First-principles data

formula, space group, system, theory, remark, result
HfTiIr2Zn2Ga2, "P-4m2, tetragonal", -, DFT-PBEsol, without LO-TO splitting, top zone-centre optical mode 281 cm-1
intermetallic Au2AgNiIn2, "P-4m2, tetragonal", -, PET-OMat-S (machine-learned potential), -, average volume per atom 21 Å³/atom
AgGe2P3, "Cm, monoclinic", -, DFT-PBEsol, -, average volume per atom 21 Å³/atom
In2Ge2Ga2Te3Se3, Amm2, -, DFT (LDA), doubtful: it includes the strain energy of another functional's geometry, ΔE_f -0.2 eV/atom
SiN2, Pa-3, -1.2% biaxial strain in the (001) plane, PBE0, -, calculated electronic band gap 7.6 eV
Ta2AsP, Cm, -, DFT (r2SCAN), -, ΔE_f -0.8 eV/atom
intermetallic ZrIrCoAl, "F-43m, cubic", "under biaxial strain of +2.4% in the (001) plane, other dimensions fixed", hybrid DFT (HSE06), -, lowest optical phonon frequency at Γ (imaginary shown as negative) 144.4 cm-1
Cr2Ta2C3, C2/m, -, PET-OMat-S (machine-learned potential), -, average volume per atom 11 Å³/atom